Computed values

formula & functional & remark & r(Ta-I), leaving ligand, reactant geometry [Å] & total Wiberg-Mayer bond order to the leaving ligand & relaxed force constant (1/compliance constant) of the scissile bond [N/m] & atoms-in-molecules (AIM) charge on the leaving ligand in the reactant [e] & electronic dissociation energy to unrelaxed fragments [kJ/mol] \\
\hline
gas-phase reaction TaI → Ta + I & PBE0-D3(BJ) & spin-orbit coupling is treated only roughly; a ground state's spin is unsure & 2.608 & 1.25 & 180 & -0.49 & 306 \\